First-principles data

Compound & Symmetry & System & Method & Result \\
\hline
MgHg2Zn2S5 & I-4m2 & - & PET-MAD-S 1.6 (machine-learned potential) & cell volume per atom 23 A^3/atom \\
TaVGa2 & Pm & - & PBEsol+DMFT & largest screened d-shell local moment in the paramagnetic phase 0.186 Bohr magnetons; maximum instantaneous local moment of a d shell 1.883 Bohr magnetons; quasiparticle mass renormalisation 1.229 \\
Rb2Na2HfS4 & C222 & - & PBEsol & electron effective mass m* 0.49 mₑ \\
AuSnSb & P3m1 & at 6 GPa & vdW-DF-cx & cell volume per atom 23 A^3/atom \\